Calculated properties

At the HSE06-D3(BJ)//r2SCAN+rVV10 level, the reaction NH2* + aniline → NHPh* + NH3 (surface group's replacement) on AlN(10-10), with one NH2 on each top Al and one H on each top N (0.93 nm² cell) shows a calculated thin-slab band gap including surface states before the reaction of 4.89 eV, an energy of the slab's highest occupied state with respect to vacuum prior to reaction of -5.95 eV, a slab LUMO energy relative to vacuum before the reaction step of -1.06 eV, a calculated transition-state bandgap of the thin slab with surface states included of 3.46 eV, a calculated energy gap of the reacted thin slab including surface states once any gaseous product has left of 4.06 eV and a top of the slab's occupied states referenced to vacuum after the step once any gaseous product has left of -5.40 eV.

At the HISS level, oxygen interstitial (O_i) in amorphous In-Zn oxide with In:Zn = 1:3 (at a site where it rests at charge 0 as a peroxide ion, with O bonded to Zn at 1.94 Å, Zn at 2.09 Å, In at 2.42 Å, and O bonded to Zn at 2.01 Å, In at 2.16 Å, Zn at 2.50 Å, Fermi level at the conduction band minimum, against ½O2) (remark: a learned potential made the glass; not checked against measurements, and a related check on crystals missed; a single hole may be bound too weakly; one site in one model) shows a defect formation energy, q = -1 of 0.29 eV.

According to RPBE, Ta (Im-3m) (in compression along [111], other stresses relaxed) (remark: past the first instability in r2SCAN) has a true compressive stress at 22% compression of 133.4 GPa, a true compressive stress at 24% compression of 169.5 GPa, a true compressive stress at 26% compression of 212.4 GPa, a true compressive stress at 28% compression of 268.8 GPa and a true compressive stress at 30% compression of 330.4 GPa.

At the LAK on r2SCAN geometries level, an O atom (bonded to 3 In; 2.96 Å from the defect) at an O vacancy holding two H (charge +2; as one H on metal and a hydroxyl; the missing O was bonded to 3 In and 1 Ga; nearest metals Ga at 1.8 Å, In at 2.3 Å, In at 2.5 Å, In at 2.5 Å and Ga at 3.6 Å) in In-Ga-Zn oxide (amorphous, 2:1:2 metal atomic ratio) (remark: such values missed their lab check; a learned potential made the glass) shows a C_Q(¹⁷O) of 5.02 MHz.

According to HSE06 (relaxed in HSE06), N on O's site in amorphous In-Ga-Zn oxide (In:Ga:Zn = 1:4:1) (at an O site originally bonded to Ga at 1.82 Å, Ga at 1.83 Å, Zn at 2.02 Å) (remark: a learned potential made the glass; not checked against measurements, and a related check on crystals missed; one site in one model) has an E<sub>CBM</sub> - E(-/0) of 0.56 eV and an E(-/0) - E<sub>VBM</sub> of 2.48 eV.

At the PBE0-D3(BJ)//ωB97X-D3(BJ) level, the reaction C<sub>2</sub>F<sub>5</sub>CH=CH<sub>2</sub>(g) + e⁻ → CH<sub>2</sub>CHCF<sub>2</sub>CF<sub>2</sub>(g) + F⁻(g) (parent molecule: 3,3,4,4,4-pentafluoro-1-butene) (remark: not checked against measurements) shows a thermochemical threshold at 0 K of 1.97 eV.

At the PBE0-D3(BJ)//ωB97X-D3(BJ) level, the gas-phase dissociative ionization e⁻ + IrCl3Br → IrCl2Br + Cl⁺ + 2 e⁻ (remark: not checked against measurements; a ground state's spin is unsure) shows a thermochemical threshold at 0 K of 15.29 eV.

At the r2SCAN + SOC level, AlPd<sub>2</sub>Sr<sub>2</sub> (Fdd2) (r2SCAN structure, axes c < a < b) shows a mean Fermi velocity v<sub>F</sub> of 3.65 ×10⁵ m/s.

According to DFT-r2SCAN, ZnO (P63mc) (wurtzite structure, in shear on (10-10) along [-12-10], other stresses relaxed) has a strain energy at 21% shear strain of 59.9 meV/atom, a strain energy at 24.5% shear strain of 77.9 meV/atom, a strain energy at 26.2% shear strain of 86.9 meV/atom and a strain energy at 28% shear strain of 95.7 meV/atom.

At the harmonic transition-state theory on optB88-vdW//rev-vdW-DF2 level, the reaction SiH2OC(CH3)(CHC(CH3)(O))* → SiHOC(CH3)(CHC(CH3)(O))* + H* on Co(0001) (remark: the same calculation in rev-vdW-DF2 missed its lab check on barriers; the barrier may be far too high, as the path may not begin at the reactant's lowest pose) shows a decadic logarithm of the forward rate coefficient in s⁻¹ at 200 °C of 10.8, a decadic logarithm of the forward rate coefficient in s⁻¹ at 300 °C of 11.3, a decadic logarithm of the forward rate coefficient in s⁻¹ at 400 °C of 11.7 and a base-10 logarithm of the per-site reverse rate constant in s⁻¹ at 300 °C and unit coverages of 10.2.

At the harmonic transition-state theory on r2SCAN+rVV10//rev-vdW-DF2 level, the dissociation of Al(acac)I* into Al(acac)* and I* on Al/Sc-terminated Al<sub>3</sub>Sc(111) (acac: acetylacetonate) (remark: the same calculation in rev-vdW-DF2 missed its lab check on barriers) shows a decadic logarithm of the forward rate coefficient in s⁻¹ at 200 °C of 9.5, a decadic logarithm of the forward rate coefficient in s⁻¹ at 300 °C of 10.3, a decadic logarithm of the forward rate coefficient in s⁻¹ at 400 °C of 10.8 and a base-10 logarithm of the per-site reverse rate constant in s⁻¹ at 300 °C and unit coverages of 10.4.

At the DFT-r2SCAN level, wurtzite-structure GaN containing 8.33 at.% magnesium and 8.33 at.% titanium relative to total cations ((0001) film at 0% biaxial strain, one quasi-random Ga40Mg4Ti4N48 cell) (remark: the same calculation in r2SCAN+rVV10 missed its lab check) shows an optical dielectric constant normal to the c-axis of 5.60 and an ε<sub>∞</sub>,∥ of 5.84.

According to RPBE on PBEsol geometries, substitutional P (W site) at the mixed-character 1/2⟨111⟩ dislocation with 71° between line and Burgers vector in W (Im-3m) (Burgers vector 1/2⟨111⟩, line along ⟨111⟩, glide plane (110), one defect per 8.2 Å of line) (remark: the same calculation in r2SCAN missed its lab check) has an E<sub>b</sub> to the dislocation, positive if attractive of 1.94 eV.

At the transition-state theory on RPBE//r2SCAN+rVV10 level, the reaction O-GaMe2* + H2O → O-GaMe(OH)* + CH4 (co-reactant's ligand exchange; following O-H* + GaMe3 → O-GaMe2* + CH4; the grafted Ga is bonded to two O of the surface) on amorphous InGaZnO4 with 6.9 OH per nm² (1.16 nm² cell) (remark: r2SCAN+rVV10 missed its lab check on barriers; a lower path may exist; one patch of a glass that a learned potential made; other bonds change too; the barrier may be largely the molecule's release from another site) shows a log10 of the reaction rate per free site in s⁻¹ from the gas at 1 Torr and 100 °C of -13.2, a log10 of the reaction rate per free site in s⁻¹ from the gas at 1 Torr and 200 °C of -10.1, a log10 of the reaction rate per free site in s⁻¹ from the gas at 1 Torr and 300 °C of -8.0 and a log10 of the reaction rate per free site in s⁻¹ from the gas at 1 Torr and 400 °C of -6.6.

According to DD-PBE0 on HSE06 geometries, the vacancy–Cl complex (V<sub>Al</sub>–Cl<sub>O</sub>) in α-Al<sub>2</sub>O<sub>3</sub> (charge -1, spin 1/2, about C1 symmetry, nucleus: Al with 6 O at 1.85 to 1.97 Å, 4.0 Å from the atom with the most spin) (remark: the isotropic part lacks core polarization) has an isotropic component of the aluminum-27 hyperfine interaction of 4.48 MHz and an axial part b of the aluminum-27 hyperfine interaction (A∥ = A<sub>iso</sub> + 2b) of 1.47 MHz.

At the DFT-HSE06 level, Zr on the Al site (Zr<sub>Al</sub>) in rhombohedral AlF<sub>3</sub> shows a closest zirconium–fluorine distance, charge state -2 of 1.98 Å and an off-center displacement of Zr (charge state -2) of 0.61 Å.

According to r2SCAN+rVV10, the reaction [C4H9O3P]H* + Ru(EtCp)(dmpd) → [C4H9O3P]Ru(EtCp)* + Hdmpd (Ru(EtCp)(dmpd) = (2,4-dimethylpentadienyl)(ethylcyclopentadienyl)ruthenium) at a full inhibitor layer of butylphosphonic acid (bound by BuPO3H2 + OH* → PC4H10O3* + H2O; 3.4 per nm²) on amorphous SiO<sub>2</sub> surface with an OH density of 4.1 nm⁻² (1.45 nm² cell) (remark: not checked against measurements; a higher saddle may lie on the way; an unconfirmed saddle; one patch of a glass that a learned potential made; the slab has a lower form) has an apparent barrier (transition state vs. separated reactants) of 0.78 eV and an activation barrier from the adsorbed state of 1.67 eV.

At the r2SCAN+rVV10 level, the band of the twist of CH2 bonded to C and N (3 modes per cell) at the reacting site after the step N-H* + Hf(NEtMe)4 → N-Hf(NEtMe)3* + HNEtMe on NH<sub>2</sub>/NH-terminated β-Si<sub>3</sub>N<sub>4</sub>(0001) (6.0 NH<sub>2</sub> nm⁻², 6.0 NH nm⁻²) (1.5 nm² cell) (remark: not checked against measurements; the product may have lower forms) shows an absolute IR intensity A per cell (E-field perpendicular to the surface) of 3.1 km/mol.

At the DFT-r2SCAN level, Cr on the Al site (Cr<sub>Al</sub>) in B2 AlRu (Pm-3m) (remark: not checked against measurements) shows an elastic dipole P, with P<sub>ij</sub> = P δ<sub>ij</sub> (positive for expansion of the host) of -1.9 eV.

At the r2SCAN (VASP) level, Si on P's site at the intrinsic stacking fault on (111) in AlP (F-43m) (charge -1, relative to its site in the bulk on the polar fault's lower-energy side) (remark: not checked against measurements; uncertain by about 0.005 eV from the potential step across the fault) shows a segregation energy E<sub>seg</sub> (negative if favourable) in locally hexagonal stacking, 0.4 Å from the fault centre on the anion-face side of 0.013 eV, an E<sub>site</sub> at d = 2.8 Å from the fault center (cation-face side, hexagonal layer) of 0.051 eV, a site energy at 3.6 Å from the fault center toward the anion face (cubic stacking) of -0.009 eV, an E<sub>seg</sub> (cubic stacking, 5.9 Å from the fault midplane toward the cation face) of 0.065 eV and a site energy at 9.9 Å from the fault center toward the anion face (cubic stacking) of 0.000 eV.

At the DFT-r2SCAN level, an O atom (bonded to 2 In and 1 Ga; 3.17 Å from the defect) at an O vacancy (charge 0; the missing O was bonded to 1 In, 1 Ga and 2 Zn; nearest metals Zn at 1.8 Å, Ga at 2.1 Å, In at 2.5 Å, Zn at 2.6 Å and Zn at 2.9 Å) in In-Ga-Zn oxide (amorphous, 1:1:2 metal atomic ratio) (remark: not checked against measurements; a learned potential made the glass; with the core hole its sign may differ) shows an O 1s binding energy shift without final-state effects, relative to the O average in the defect-free film of -0.77 eV and an initial-state O 1s core-level binding energy shift relative to the same atom in the defect-free structure of 0.30 eV.

At the ωB97M-V/C-PCM//B3LYP-D4 level, the Nb–N bond-breaking step in wet etching of surface-oxidized niobium nitride by aqueous H2O2 (NbO(OH)2-NHNbO(OH)2 cluster, no O–O scission) (explicit solvation by 3 further H2O, 1 mol dm⁻³ etchant, mechanism in which the metal first coordinates the new ligand) (remark: this method missed its lab check; includes the metal's uptake of water; the metal may hold too few waters; forms with a further bridge, which can be much lower, were left out) shows a G(reactant complex) − G(separated reactants) at 25 °C of -58.8 kJ mol⁻¹, a ΔG‡(TS1) vs. separated reactants (Nb–O formation, 25 °C) of -61.8 kJ mol⁻¹, a G<sub>rel</sub> of the 1st intermediate (intact bond, new metal-bound group other than H2O, T = 25 °C, referenced to separated reactants) of -78.3 kJ mol⁻¹, a ΔG of the second intermediate vs. separated reactants (bond intact, new ligand other than H2O on the metal, 25 °C) of -46.8 kJ mol⁻¹ and a Gibbs free energy of the product complex relative to the separated reactants at 25 °C of -156.0 kJ mol⁻¹.

At the ωB97M-V//ωB97X-D3(BJ) level, the gas-phase formation of GaHF<sub>2</sub> and SiHCl<sub>2</sub>F from GaF<sub>3</sub> and SiH<sub>2</sub>Cl<sub>2</sub> via ligand exchange (remark: not checked against measurements) shows an enthalpy barrier at 298 K with respect to the free reactants on the singlet potential energy surface of 3.5 kJ mol⁻¹.

At the r2SCAN+rVV10 level, the reaction Si-Si + H2 → Si-H + H-Si of one molecule with one Si-Si bond in a-SiC:H with 42 at.% H (modeled as Si<sub>40</sub>C<sub>44</sub>H<sub>60</sub>) (at one 2.28 Å bond picked as typical, with the attacked Si bonded to 2 C and 2 Si, and the leaving Si to 3 C and 1 Si at angles of 103°, 112° and 117° to the bond) (remark: the glass is a bond-switching model) shows a calculated E<sub>g</sub>(Γ) before the molecule arrives of 2.84 eV, a calculated Γ-point electronic gap of the cell in the initial state (molecule in place, not yet reacted) of 2.83 eV and a calculated supercell band gap at Γ in the product state of 2.87 eV.